Within DFT (r2SCAN), monoclinic Cd1 O2 Zn1 (P2_1) is found to have a bulk elastic modulus of 92 GPa.
Within DFT (r2SCAN), SrAuAs2 (Cmcm) is found to have an Au–As nearest-neighbor distance of 2.56 Å and a Sr–As nearest-neighbor distance of 3.21 Å.
tetragonal Ga3 Nd5 (I4/mcm) was studied in DFT (r2SCAN), where its mean net atomic charge of Nd from Bader analysis equals 1.05 e and its mean net atomic charge of Ga from Bader analysis equals -1.75 e.
orthorhombic Br1 Cl2 I1 Nb1 (Immm) was studied in r²SCAN+rVV10, where its ΔE(VB1–VB2) equals 0.21 eV.
Within hybrid DFT (HSE06), monoclinic N1 P1 S2 Sc4 (P2/m) is found to have a computed energy band gap of 0.00 eV.
Within DFT (r2SCAN), YSc2Mg8 (C2/m) is found to have a spectral width of the indefinite-permittivity range of 0.00 eV and a mean imaginary dielectric constant ε₂ due to interband transitions at wavelengths of 800 to 2500 nm of 48.
Within DFT (r2SCAN), tetragonal Au1 Fe1 Pd2 (P4/mmm) is found to have a relative change in magnetic moment per unit volumetric strain, (dM/M)/(dV/V) of 0.20 and a bulk modulus B of 175 GPa.
Within r²SCAN+rVV10, triclinic C16H20Cu2MgN2O22 (P-1) is found to have a shear modulus of elasticity of 11.9 GPa, a Young modulus of 31.1 GPa, a Poisson's ratio (μ) of 0.31, a density ρ of 2.18 g/cm3, a bulk modulus B of 23.9 GPa and an A^U of 3.2.
Within r²SCAN+rVV10, monoclinic Ge2 La6 Sb3 Te1 (C2/m) is found to have a bulk elastic modulus of 58 GPa.
HoPd2Ge2 (I4/mmm) was studied in DFT (r2SCAN), where its per-atom electron population of the occupied Ho(5d) states equals 2.0, its Ho 5d-band center vs. E_F (occupied states) equals -2.58 eV, its per-atom electron population of the occupied Pd(4d) states equals 9.3, its Pd 4d-band center vs. E_F (occupied states) equals -3.62 eV, its per-atom electron population of the occupied Ge(4s) states equals 1.3 and its Ge 4s-band center vs. E_F (occupied states) equals -9.42 eV.
K2IrF6 (P-3m1) was studied in DFT (r2SCAN), where its conduction-band density-of-states effective mass equals 18 mₑ, its N_C (300 K) equals 1.9e+21 cm⁻³, its separation between the lowest conduction band and the next one of the same spin equals 2.63 eV, its effective mass (holes) equals 17 mₑ, its hole DOS mass m_dh equals 17 mₑ and its valence band effective density of states N_v at 300 K equals 1.8e+21 cm⁻³.
Within DFT (r2SCAN), tetragonal Ca2 Ga3 Pt4 Si1 (P-4m2) is found to have a spectral width of the indefinite-permittivity range of 0.00 eV and a mean imaginary dielectric constant ε₂ due to interband transitions at wavelengths of 800 to 2500 nm of 49.
Within r²SCAN+rVV10, monoclinic Bi2 La4 P1 Sb1 (P2/m) is found to have a second-order elastic constant C44 of 49.0 GPa, a second-order elastic constant C55 of 49.1 GPa, a second-order elastic constant C66 of 35.5 GPa, a second-order elastic constant C15 of -18.2 GPa, a second-order elastic constant C25 of 18.2 GPa and a second-order elastic constant C35 of 0.2 GPa.
Within DFT (r2SCAN), hexagonal In1 Pt1 U1 (P-62m) is found to have a uranium 6d density of states at the Fermi energy per eV per uranium atom of 0.38, a uranium 5f density of states at the Fermi energy per eV per uranium atom of 1.21, a platinum 5d density of states at the Fermi energy per eV per platinum atom of 0.12, an indium 5s density of states at the Fermi energy per eV per indium atom of 0.020 and an indium 5p density of states at the Fermi energy per eV per indium atom of 0.30.
monoclinic Cu2 O4 Tl1 (C2/c) was studied in DFT (r2SCAN) (remark: Some of its fitted couplings may be false, so none of these values can be relied on), where its Néel transition temperature equals 48 K, its mean-field estimate of the ordering temperature equals 79 K, its Curie–Weiss temperature equals -48 K, its magnon bandwidth W equals 53 meV, its fastest spin-wave speed equals 19 km s⁻¹ and its smallest spin wave velocity equals 9.8 km s⁻¹.
triclinic C14H16FN5O3 (P-1) was studied in r²SCAN+rVV10 shifted to the HSE06 gap, where its n_∞ equals 1.83, its high-frequency dielectric constant ε_∞ equals 3.35, its index of refraction n for 589 nm light equals 1.92, its birefringence in the long-wavelength limit equals 0.514, its double refraction for 589 nm light equals 0.646 and its Abbe number V_d equals 11.